Computed values

- Si27C18O45H54 model of porous organosilicate glass (SiCOH) with two methyls for every three silicon atoms, reaction Si-O + H2 → Si-H + H-O of one molecule with one Si-O bond, one bond selected for low E_TS, r = 1.62 Å, θ(Si–O–Si) = 136°, nearest neighbors of attacked Si: 3 O and 1 C, of leaving O: 2 Si: r2SCAN+rVV10 (remark: the glass is a bond-switching model) ZPE correction to the energy of the unreacted molecule next to the bond (relative to the free gas and bare glass) 0.04 eV, zero-point energy (ZPE) contribution to the transition state energy, referenced to the isolated molecule and the empty glass 0.12 eV, zero-point energy correction to the reaction energy (relative to the free gas and the empty glass) 0.24 eV